{"compound": "CsNa2NbSe4", "space_group": "I-42m", "method": "DFT-HSE06", "calculated smallest direct gap [eV]": 2.53}
{"compound": "LiSrBi", "space_group": "P4/nmm", "method": "DFT-HSE06", "calculated smallest direct gap [eV]": 1.18, "D_calc [g/cm^3]": 5.74, "energy relative to the most stable decomposition products [meV per atom]": 12}
{"compound": "TlAlSe2", "space_group": "I4/mcm", "method": "DFT-HSE06", "calculated smallest direct gap [eV]": 1.02}
{"compound": "LiNbS2", "space_group": "R3m", "method": "DFT-HSE06", "calculated smallest direct gap [eV]": 1.87}